Simulation summary

yttrium zinc selenide (Y6ZnSe5) in C2/m, No. 12 / r2SCAN / Re(ε) at 633 nm: -0.27 / imaginary part of the dielectric constant at a wavelength of 633 nm: 8.0
La3ScP5 in P63/mcm / r2SCAN / Re(ε) at 633 nm: 11 / imaginary part of the dielectric constant at a wavelength of 633 nm: 8.6
magnesium palladium indium silicide (Mg2Pd5InSi2) in P4/mbm, No. 127 / r2SCAN / Re(ε) at 633 nm: -3.1 / imaginary part of the dielectric constant at a wavelength of 633 nm: 12
Ba-Pd-Au compound Ba2PdAu in P21/m, No. 11 / r2SCAN / Re(ε) at 633 nm: 0.69 / imaginary part of the dielectric constant at a wavelength of 633 nm: 12
BaPd2Sb2 in P21/m / r2SCAN+rVV10 / Re(ε) at 633 nm: -4.8 / imaginary part of the dielectric constant at a wavelength of 633 nm: 8.9
strontium tin nitride (Sr2SnN2) in Cmce, No. 64 / r2SCAN / Re(ε) at 633 nm: 7.3 / imaginary part of the dielectric constant at a wavelength of 633 nm: 1.8
dysprosium manganese silicide (DyMn2Si2) in I4/mmm, No. 139 / r2SCAN / Re(ε) at 633 nm: 3.1 / imaginary part of the dielectric constant at a wavelength of 633 nm: 17
strontium iridium indium carbide (Sr2IrInC) in P4/mmm, No. 123 / r2SCAN / Re(ε) at 633 nm: -9.1 / imaginary part of the dielectric constant at a wavelength of 633 nm: 13
Ca-Sn compound CaSn3 in P4mm, No. 99 / r2SCAN / Re(ε) at 633 nm: -29 / imaginary part of the dielectric constant at a wavelength of 633 nm: 27
Y-Pd-Zn compound YPd2Zn3 in P6/mmm, No. 191 / r2SCAN / Re(ε) at 633 nm: -11 / imaginary part of the dielectric constant at a wavelength of 633 nm: 8.6
In2Te3 in C2/m / r2SCAN+rVV10 / Re(ε) at 633 nm: 16 / imaginary part of the dielectric constant at a wavelength of 633 nm: 8.7
Zr6MoZn5 in Cmmm / r2SCAN / Re(ε) at 633 nm: 8.8 / imaginary part of the dielectric constant at a wavelength of 633 nm: 26
La2Cu2GeSi in P-6m2, No. 187 / r2SCAN / Re(ε) at 633 nm: 2.8 / imaginary part of the dielectric constant at a wavelength of 633 nm: 14
Ta-Nb-W compound TaNb5W2 in I4/mmm, No. 139 / r2SCAN / Re(ε) at 633 nm: -1.5 / imaginary part of the dielectric constant at a wavelength of 633 nm: 22
La-Pt-Sn compound La3Pt2Sn4 in C2/m, No. 12 / r2SCAN / Re(ε) at 633 nm: 3.8 / imaginary part of the dielectric constant at a wavelength of 633 nm: 16
La-Ru-Ag-Ga compound La2RuAgGa in P21/m, No. 11 / r2SCAN / Re(ε) at 633 nm: -1.9 / imaginary part of the dielectric constant at a wavelength of 633 nm: 22
Yb-Ga compound Yb2Ga in Pnma, No. 62 / r2SCAN / Re(ε) at 633 nm: 0.20 / imaginary part of the dielectric constant at a wavelength of 633 nm: 20
MnPd4In3 in P4/mmm / r2SCAN / Re(ε) at 633 nm: -3.0 / imaginary part of the dielectric constant at a wavelength of 633 nm: 7.1
Pd-Au-Sn compound PdAu2Sn6 in C2/m, No. 12 / r2SCAN / Re(ε) at 633 nm: -8.8 / imaginary part of the dielectric constant at a wavelength of 633 nm: 31
La-Ru-Ir-Ga compound La2RuIr3Ga4 in P-4m2, No. 115 / r2SCAN / Re(ε) at 633 nm: -1.0 / imaginary part of the dielectric constant at a wavelength of 633 nm: 24
La-Ag-Al compound La2Ag3Al5 in P-4m2, No. 115 / r2SCAN / Re(ε) at 633 nm: -6.8 / imaginary part of the dielectric constant at a wavelength of 633 nm: 28
Zr-Pd-Au compound ZrPd6Au5 in Cmmm, No. 65 / r2SCAN / Re(ε) at 633 nm: -0.87 / imaginary part of the dielectric constant at a wavelength of 633 nm: 26
Y6Si2SeS3 in C2/m, No. 12 / r2SCAN / Re(ε) at 633 nm: 3.1 / imaginary part of the dielectric constant at a wavelength of 633 nm: 8.5
zinc nickel telluride (ZnNiTe) in R3m, No. 160 / r2SCAN+rVV10 / Re(ε) at 633 nm: 0.22 / imaginary part of the dielectric constant at a wavelength of 633 nm: 14